{"formula": "gas-phase ion-pair formation e⁻ + AlMe2(OiPr) → AlMe(OiPr)⁺ + CH3⁻ + e⁻", "xc": "PBE0-D3(BJ)//ωB97X-D3(BJ)", "remark": "not checked against measurements", "thermochemical threshold energy at 0 K [eV]": 9.79}
{"formula": "gas-phase ion-pair formation e⁻ + InH3(NMe3) → InH2(NMe3)⁺ + H⁻ + e⁻", "xc": "r2SCAN-D4//ωB97X-D3(BJ)", "remark": "not checked against measurements", "thermochemical threshold energy at 0 K [eV]": 7.90}
{"formula": "gas-phase DEA channel NiCl2(AsH3) + e⁻ → NiCl(AsH3)⁻ (rearranged) + Cl", "xc": "B2GP-PLYP-D3(BJ)//ωB97X-D3(BJ)", "remark": "not checked against measurements", "thermochemical threshold energy at 0 K [eV]": 1.46}
{"formula": "the gas-phase dissociative ionization e⁻ + W(CF3)Cl5 → WCl5⁺ + CF3 + 2 e⁻", "xc": "r2SCAN-D4//ωB97X-D3(BJ)", "remark": "not checked against measurements", "thermochemical threshold energy at 0 K [eV]": 9.33}
{"formula": "the gas-phase ion-pair formation e⁻ + SiH(OMe)3 → Si(OMe)3⁺ + H⁻ + e⁻", "xc": "r2SCAN-D4//ωB97X-D3(BJ)", "remark": "not checked against measurements", "thermochemical threshold energy at 0 K [eV]": 9.43}
{"formula": "gas-phase dissociative electron attachment e⁻ + GeHMe2Cl → GeHMe2 + Cl⁻", "xc": "CCSD(T)//ωB97X-D3(BJ)", "remark": "not checked against measurements", "thermochemical threshold energy at 0 K [eV]": 0.86}
{"formula": "the gas-phase dissociative electron attachment e⁻ + PH2(OSiMe3) → PH(OSiMe3) + H⁻", "xc": "ωB97M-V//ωB97X-D3(BJ)", "remark": "not checked against measurements", "thermochemical threshold energy at 0 K [eV]": 2.49}
{"formula": "the gas-phase ion-pair formation e⁻ + CuH(acac) → CuH⁺ + acac⁻ + e⁻", "case": "acac: acetylacetonato", "xc": "r2SCAN-D4//ωB97X-D3(BJ)", "remark": "not checked against measurements", "thermochemical threshold energy at 0 K [eV]": 9.68}
{"formula": "reaction FeF2(CO)(g) + e⁻ → FeF(CO)⁻(g) + F(g)", "xc": "PBE0-D3(BJ)//ωB97X-D3(BJ)", "remark": "not checked against measurements", "thermochemical threshold energy at 0 K [eV]": 3.47}
{"formula": "electron-impact dissociative attachment of MoCl2Br3 gas forming MoCl2Br2 and Br⁻", "xc": "B2GP-PLYP-D3(BJ)//ωB97X-D3(BJ)", "remark": "not checked against measurements", "thermochemical threshold energy at 0 K [eV]": -1.72}
{"formula": "gas-phase dissociative electron attachment e⁻ + MeNHNH2 → NH2NHCH2⁻ (as loosely held pieces) + H", "case": "parent molecule: methylhydrazine", "xc": "r2SCAN-D4//ωB97X-D3(BJ)", "remark": "not checked against measurements", "thermochemical threshold energy at 0 K [eV]": 2.49}
{"formula": "the gas-phase dissociative ionization e⁻ + Al(OH) → Al⁺ + OH + 2 e⁻", "xc": "ωB97M-V//ωB97X-D3(BJ)", "remark": "not checked against measurements", "thermochemical threshold energy at 0 K [eV]": 11.34}
{"formula": "gas-phase dissociative electron attachment e⁻ + SiMe2Cl → SiMe2 + Cl⁻", "xc": "r2SCAN-D4//ωB97X-D3(BJ)", "remark": "not checked against measurements", "thermochemical threshold energy at 0 K [eV]": 0.54}
{"formula": "gas-phase dissociative ionization e⁻ + TiCl4(NCMe) → TiCl4 + MeCN⁺ + 2 e⁻", "case": "NCMe: acetonitrile", "xc": "PBE0-D3(BJ)//ωB97X-D3(BJ)", "remark": "not checked against measurements", "thermochemical threshold energy at 0 K [eV]": 12.18}
{"formula": "gas-phase dissociative electron attachment e⁻ + ZrCl3(OiPr) → ZrCl3 + OiPr⁻", "xc": "ωB97M-V//ωB97X-D3(BJ)", "remark": "not checked against measurements", "thermochemical threshold energy at 0 K [eV]": 3.34}
{"formula": "the gas-phase dissociative electron attachment e⁻ + ZrCpH2 → ZrCpH⁻ + H", "xc": "r2SCAN-D4//ωB97X-D3(BJ)", "remark": "not checked against measurements; a ground state's spin is unsure", "thermochemical threshold energy at 0 K [eV]": 2.17}